Q: What does DFT-LDA give for SnO in Pmn21 (remark: doubtful: it includes the strain energy of another functional's geometry)?
A: The total energy with respect to the Cmc21 structure is -30.22 meV per atom.

Q: What does DFT-LDA give for Ge2N2O in Imm2?
A: The total energy with respect to the Cmc21 structure is 24.26 meV per atom.